Task: estimate the r²SCAN+rVV10 result for LaSe2 (P4/nmm).
Answer: electrons per atom (filled shells, La 5d) 1.8, electrons per atom (filled shells, La 4f) 0.2, band centre from the Fermi level (filled shells, La 4f) -2.14 eV, electrons per atom (filled shells, Se 4p) 4.4 and band centre from the Fermi level (filled shells, Se 4p) -2.96 eV

Task: estimate the r2SCAN result for CoIr5 (C2/m).
Answer: states at the Fermi level per eV per atom of its element (Co 3d) 0.84 and states at the Fermi level per eV per atom of its element (Ir 5d) 0.84

Q: What does r²SCAN+U give for Tl3Cu2CrF9 (C2/m)?
A: The electrons per atom (filled shells, Tl 6s) is 1.9, the band centre from the Fermi level (filled shells, Tl 6s) is -3.98 eV, the electrons per atom (filled shells, Tl 6p) is 0.5, the band centre from the Fermi level (filled shells, Tl 6p) is -5.44 eV, the electrons per atom (filled shells, Cu 3d) is 9.5 and the band centre from the Fermi level (filled shells, Cu 3d) is -2.87 eV.

Q: What does r2SCAN give for Co2Te3 (R-3c)?
A: The shear modulus is 47.1 GPa, the Young's modulus is 117 GPa, the Poisson ratio is 0.24, the density is 7.93 g/cm³, the hydrostatic bulk modulus is 74.4 GPa and the universal anisotropy index is 0.09.

Q: What does r²SCAN + SOC give for LiI2Br (P1)?
A: The valence spin splitting is 15 meV, the valence spin splitting coefficient α is 0.24 eV Å and the conduction spin splitting is 9 meV.

Q: What does r2SCAN give for V4Rh5Sb5 (I-4)?
A: The electron density of states mass is 2.2 m_e, the effective density of conduction states at 300 K is 8e+19 per cm³, the distance to the next conduction band is 0.23 eV, the hole mass is 1.9 m_e, the hole density of states mass is 4.7 m_e and the effective density of valence states at 300 K is 2.5e+20 per cm³.

Q: What does r2SCAN give for γ-SnF2 (P4_12_12)?
A: The elastic constant (C11) is 22.3 GPa, the elastic constant (C12) is 22.7 GPa, the elastic constant (C13) is 7.1 GPa, the elastic constant (C33) is 22.1 GPa, the elastic constant (C44) is 3.2 GPa and the elastic constant (C66) is 13.1 GPa.

Q: What does r2SCAN give for La6PtGa2 (P-62m)?
A: The field gradient Vzz (Ga) is -0.09 ×10²¹ V/m², the field gradient's asymmetry (Ga) is 0.00, the quadrupole coupling size (Ga) is 0.366 MHz and the highest NQR line (Ga) is 0.183 MHz.